First-principles data

Task: estimate the PBEsol ΔSCF on r2SCAN+rVV10 geometries result for a surface Hf atom (bonded to 4 O and 2 H, and to Si of the adsorbate; 0.8 Å below the adsorbate-free surface's top heavy atom) beside intact adsorbed trisilylamine on bare (001) surface of monoclinic HfO2 (adsorbed at a surface density of 0.95 × 10¹⁴ per cm²) (remark: its lab check passed, but had no case like this; the surface is metastable, as it has a lower form; its calibration, in a metal, may not carry over; at best metastable, as a reacted form is lower; a bond of the surface opens; less sure for a transition metal in a compound).
Answer: Hf 4f7/2 binding energy (referenced to the vacuum level of the adsorbate-free surface, calibrated to one measured line) 21.62 eV

Q: What does PBEsol ΔSCF on r2SCAN+rVV10 geometries give for a Hf atom (bonded to 3 N and C, and to 3 N of the surface) of intact adsorbed HfCp(NMe2)3 on beta-Si3N4 (0001) (clean surface) (adsorbed at a surface density of 0.67 × 10¹⁴ per cm²) (remark: its lab check passed, but had no case like this; the surface is metastable, as it has a lower form; partly dissociated, with a bond stretched by over 18%; its calibration, in a metal, may not carry over; at best metastable, as a reacted form is lower; less sure, as electrons probably drifted into a level that the hole pulls down; less sure for a transition metal in a compound)?
A: The Hf 4f7/2 binding energy (referenced to the vacuum level of the adsorbate-free surface, calibrated to one measured line) is 21.86 eV.

Q: What does PBEsol ΔSCF on r2SCAN+rVV10 geometries give for a Hf atom (bonded to 4 Cl, and to 3 O of the surface) of intact adsorbed HfCl4 on OH-terminated α-Al2O3(1-102) with terminal and bridging OH densities of 4.1 and 4.1 nm⁻², respectively (adsorbed at a surface density of 0.82 × 10¹⁴ per cm²) (remark: its lab check passed, but had no case like this; its calibration, in a metal, may not carry over; a bond of the surface opens; less sure for a transition metal in a compound)?
A: The Hf 4f7/2 binding energy (referenced to the vacuum level of the adsorbate-free surface, calibrated to one measured line) is 21.60 eV.

Q: What does RPBE ΔSCF on r2SCAN+rVV10 geometries give for a Hf atom (bonded to H and 8 C, and to 4 Ru of the surface) of intact adsorbed HfCp2Me2 on bare Ru(0001) (coverage 0.99 per nm²) (remark: its lab check passed, but had no case like this; partly dissociated, with a bond stretched by over 18%; its calibration, in a metal, may not carry over; less sure for a transition metal in a compound)?
A: The BE(Hf 4f7/2) relative to the Fermi edge with single-line experimental calibration is 15.28 eV.

Q: What does r2SCAN ΔSCF on r2SCAN+rVV10 geometries give for a Hf atom (in C7H11HfN; bonded to N and 5 C, and to 2 O of the surface) of the adsorbed product of the step O-H* + O-Hf(C5H5)(NMe2)2* → (O)2Hf(C5H5)(NMe2)* + HNMe2 (earlier: HfCp(NMe2)3 binds at O-H and loses NMe2 as HNMe2) on hydroxyl-covered hexagonal La2O3(0001) bearing 10.0 OH groups per square nanometer (adsorbed at a surface density of 0.83 × 10¹⁴ per cm²) (remark: its lab check passed, but had no case like this; one of several forms of this termination; the surface is metastable, as it has a lower form; its calibration, in a metal, may not carry over; the product may have lower forms; a little less sure, as it converged slowly; less sure for a transition metal in a compound)?
A: The Hf 4f7/2 binding energy (referenced to the vacuum level of the adsorbate-free surface, calibrated to one measured line) is 19.24 eV.

Q: What does HSE06 ΔSCF on r2SCAN+rVV10 geometries give for a Hf atom (bonded to 4 Cl, and to O of the surface) of intact adsorbed HfCl4 on Si0.5Ge0.5(100) with every Si–Ge dimer saturated by OH (on Si) and H (on Ge), adjacent dimers in a row oppositely oriented (adsorbed at a surface density of 0.82 × 10¹⁴ per cm²) (remark: its lab check passed, but had no case like this; one random arrangement of the alloy; its calibration, in a metal, may not carry over; less sure, as electrons probably drifted into a level that the hole pulls down; less sure for a transition metal in a compound)?
A: The Hf 4f7/2 binding energy (referenced to the vacuum level of the adsorbate-free surface, calibrated to one measured line) is 22.28 eV.

Q: What does HSE06 ΔSCF on r2SCAN+rVV10 geometries give for a Hf atom (in C6H17HfN2O; bonded to 2 N and O, and to 3 O of the surface) of the adsorbed product of the step O-Hf(NEtMe)3* + H2O → O-Hf(NEtMe)2(OH)* + HNEtMe (earlier: Hf(NEtMe)4 binds at O-H and loses NEtMe as HNEtMe) on hydroxylated monoclinic ZrO2(001) surface (7.5 bridging OH/nm²) (adsorbed at a surface density of 0.93 × 10¹⁴ per cm²) (remark: its lab check passed, but had no case like this; its calibration, in a metal, may not carry over; the product may have lower forms; less sure for a transition metal in a compound)?
A: The Hf 4f7/2 binding energy (referenced to the vacuum level of the adsorbate-free surface, calibrated to one measured line) is 20.69 eV.

Task: estimate the PBEsol ΔSCF on r2SCAN+rVV10 geometries result for a Hf atom (in C4H12HfN2; bonded to 2 N, and to 4 O of the surface) of the adsorbed product of the step Hf(NMe2)3* → Hf(NMe2)2* + NMe2* (earlier: Hf(NMe2)4 dissociates at its bond to NMe2) on bare (101) surface of anatase TiO2 (adsorbed at a surface density of 0.86 × 10¹⁴ per cm²) (remark: its lab check passed, but had no case like this; its calibration, in a metal, may not carry over; the product may have lower forms; less sure for a transition metal in a compound).
Answer: Hf 4f7/2 binding energy (referenced to the vacuum level of the adsorbate-free surface, calibrated to one measured line) 21.26 eV

Task: estimate the RPBE ΔSCF on r2SCAN+rVV10 geometries result for a Hf atom (bonded to 4 F, and to 2 Co of the surface) of intact adsorbed HfF4 on Co(0001) (clean surface) (adsorbed at a surface density of 1.19 × 10¹⁴ per cm²) (remark: its lab check passed, but had no case like this; its calibration, in a metal, may not carry over; less sure for a transition metal in a compound).
Answer: BE(Hf 4f7/2) relative to the Fermi edge with single-line experimental calibration 16.23 eV

Task: estimate the PBEsol ΔSCF on r2SCAN+rVV10 geometries result for a Hf atom (bonded to 3 N and C, and to 2 O of the surface) of intact adsorbed HfCp(NMe2)3 on beta-Ga2O3 (010) (clean surface) (adsorbed at a surface density of 0.73 × 10¹⁴ per cm²) (remark: its lab check passed, but had no case like this; the surface is metastable, as it has a lower form; partly dissociated, with a bond stretched by over 18%; its calibration, in a metal, may not carry over; a bond of the surface opens; less sure for a transition metal in a compound).
Answer: Hf 4f7/2 binding energy (referenced to the vacuum level of the adsorbate-free surface, calibrated to one measured line) 22.16 eV